According to r2SCAN+rVV10, (diethylamino)trimethylsilane adsorbed on methylated amorphous SiO2 (a model of SiOCH), with 2.8 Si-CH3 and 1.4 OH per nm² (1.45 nm² cell) (remark: one patch of a glass that a learned potential made; the slab may have a lower form) has a change in the cell's dipole moment on adsorption (positive if its positive end points outward) of 0.38 e Å, a zero-point correction to the adsorption energy of 0.06 eV and a harmonic entropy of adsorption (250 °C, 1 bar) of -206 J/(mol K).

At the r2SCAN+rVV10 level, MoF6 adsorbed on clean (110) surface of molybdenum (surface cell area 1.12 nm²) shows a change in the cell's dipole moment on adsorption (positive if its positive end points outward) of -0.71 e Å, a change in work function on adsorption of 1.11 eV, a zero-point correction to the adsorption energy of -0.03 eV and a harmonic entropy of adsorption (250 °C, 1 bar) of -154 J/(mol K).

According to r2SCAN+rVV10, NH3 adsorbed on a full inhibitor layer of acetylacetone (enol) (bound by Hacac → C5H7O2* + ½ H2; 2.7 per nm²) on bare Cu(111) (1.48 nm² cell) (remark: includes a rearrangement of the surface) has a change in the cell's dipole moment on adsorption (positive if its positive end points outward) of 0.07 e Å, a change in work function on adsorption of -0.09 eV, a zero-point correction to the adsorption energy of 0.14 eV and a harmonic entropy of adsorption (250 °C, 1 bar) of -155 J/(mol K).

According to r2SCAN+rVV10, H2 adsorbed on amorphous HfO2 with 6.7 OH per nm², carrying the product of Ru(tmm)(CO)3 → Ru(tmm)(CO)2* + CO (1.19 nm² cell) (remark: one patch of a glass that a learned potential made) has a change in the cell's dipole moment on adsorption (positive if its positive end points outward) of 0.01 e Å and a zero-point correction to the adsorption energy of 0.06 eV.

At the r2SCAN+rVV10 level, C6H6 adsorbed on amorphous Si3N4 with 4.3 NH2 and 4.3 NH per nm² (1.16 nm² cell) (remark: one patch of a glass that a learned potential made; the slab has a lower form) shows a change in the cell's dipole moment on adsorption (positive if its positive end points outward) of -0.04 e Å, a zero-point correction to the adsorption energy of 0.02 eV and a harmonic entropy of adsorption (250 °C, 1 bar) of -130 J/(mol K).

At the r2SCAN+rVV10 level, iodoethane adsorbed on clean (0001) surface of ruthenium (surface cell area 1.01 nm²) shows a change in the cell's dipole moment on adsorption (positive if its positive end points outward) of 0.62 e Å, a change in work function on adsorption of -1.12 eV, a zero-point correction to the adsorption energy of -0.02 eV and a harmonic entropy of adsorption (250 °C, 1 bar) of -158 J/(mol K).

According to r2SCAN+rVV10, H2O adsorbed on a full inhibitor layer of pyridine (bound by pyridine → C5H4N* + ½ H2; 4.5 per nm²) on clean TiN(100) (surface cell area 1.78 nm²) has a change in the cell's dipole moment on adsorption (positive if its positive end points outward) of 0.06 e Å, a change in work function on adsorption of -0.06 eV, a zero-point correction to the adsorption energy of 0.10 eV and a harmonic entropy of adsorption (250 °C, 1 bar) of -154 J/(mol K).

At the r2SCAN+rVV10 level, SiHCl3 adsorbed on a-Al2O3 slab with 7.2 surface OH per nm² (surface cell area 1.11 nm²) (remark: includes a surface proton's move; one patch of a glass that a learned potential made; the slab has a lower form) shows a change in the cell's dipole moment on adsorption (positive if its positive end points outward) of -0.37 e Å, a zero-point correction to the adsorption energy of 0.08 eV and a harmonic entropy of adsorption (250 °C, 1 bar) of -182 J/(mol K).

According to r2SCAN+rVV10, tricarbonyl(2,3-dimethylbutadiene)ruthenium adsorbed on AlN(0001), with NH2 on three in four of the top Al atoms and NH3 on the rest (1.00 nm² cell) (remark: the polar slab has an unscreened field) has a change in the cell's dipole moment on adsorption (positive if its positive end points outward) of -0.03 e Å, a zero-point correction to the adsorption energy of 0.02 eV and a harmonic entropy of adsorption (250 °C, 1 bar) of -192 J/(mol K).

At the r2SCAN+rVV10 level, trichloro(propyl)silane adsorbed on clean (110) surface of tungsten (surface cell area 1.13 nm²) shows a change in the cell's dipole moment on adsorption (positive if its positive end points outward) of 0.58 e Å, a change in work function on adsorption of -0.93 eV, a zero-point correction to the adsorption energy of -0.02 eV and a harmonic entropy of adsorption (250 °C, 1 bar) of -184 J/(mol K).

At the r2SCAN+rVV10 level, (dimethylamino)trimethylsilane adsorbed on amorphous Ta2O5 with 4.7 OH per nm² (1.27 nm² cell) (remark: one patch of a glass that a learned potential made; the slab has a lower form) shows a change in the cell's dipole moment on adsorption (positive if its positive end points outward) of 0.18 e Å, a zero-point correction to the adsorption energy of 0.12 eV and a harmonic entropy of adsorption (250 °C, 1 bar) of -228 J/(mol K).

At the r2SCAN+rVV10 level, dicarbonyl(methylcyclopentadienyl)(nitrosyl)molybdenum adsorbed on hydroxylated monoclinic ZrO2(-111) facet bearing 4.5 bridging OH groups per square nanometer (surface cell area 1.33 nm²) shows a change in the cell's dipole moment on adsorption (positive if its positive end points outward) of 0.45 e Å, a zero-point correction to the adsorption energy of 0.05 eV and a harmonic entropy of adsorption (250 °C, 1 bar) of -210 J/(mol K).

According to r2SCAN+rVV10, methylsilane adsorbed on Si0.5Ge0.5(100)-(2×1) with the dangling bond of each dimer atom saturated by one H (surface cell area 1.22 nm²) (remark: one random arrangement of the alloy) has a change in the cell's dipole moment on adsorption (positive if its positive end points outward) of 0.09 e Å, a zero-point correction to the adsorption energy of 0.02 eV and a harmonic entropy of adsorption (250 °C, 1 bar) of -127 J/(mol K).